Computed values

Cd2NF(11-20) surface in R-3m, 5.2 Å slab; RPBE; mean density of states in a window of roughly ±0.2 eV centred on E_F: 0.470 states/eV per atom
Au2SnTe3 in Imm2; PBE; mean density of states in a window of roughly ±0.2 eV centred on E_F: 0.248 states/eV per atom
AgCd(110) surface in Pm-3m, 9.4 Å slab; r²SCAN; mean density of states in a window of roughly ±0.2 eV centred on E_F: 0.311 states/eV per atom
germanium (Ge) in P6_3/mmc, (0001)-oriented surface, 12.4 Å slab; r2SCAN+SOC; mean density of states in a window of roughly ±0.2 eV centred on E_F: 0.430 states/eV per atom
NbSiAs(100) surface in P4/nmm, 10.4 Å slab; PBEsol; mean density of states in a window of roughly ±0.2 eV centred on E_F: 0.406 states/eV per atom
rock-salt indium(III) nitride(110) surface, 9.8 Å slab; PBE; mean density of states in a window of roughly ±0.2 eV centred on E_F: 0.152 states/eV per atom
InAlNSb in P3m1, (11-20) surface, 9.7 Å film; r2SCAN+D3(BJ); mean density of states in a window of roughly ±0.2 eV centred on E_F: 0.086 states/eV per atom
nickel disilicide (NiSi2) in I4/mcm, (100)-oriented surface, 11.0 Å slab; PBE; mean density of states in a window of roughly ±0.2 eV centred on E_F: 0.313 states/eV per atom
BaPb3(0001) surface in R-3m, 14.3 Å slab; r²SCAN; mean density of states in a window of roughly ±0.2 eV centred on E_F: 0.421 states/eV per atom
Li2CdSiGe2 in R3m; PBEsol+D3(BJ); mean density of states in a window of roughly ±0.2 eV centred on E_F: 0.241 states/eV per atom
WGeSi(001) surface in Cmcm, 11.5 Å slab; PBEsol; mean density of states in a window of roughly ±0.2 eV centred on E_F: 0.631 states/eV per atom
La3Pb7(100) surface in Cmmm, 7.1 Å slab; PBEsol (remark: doubtful); mean density of states in a window of roughly ±0.2 eV centred on E_F: 0.746 states/eV per atom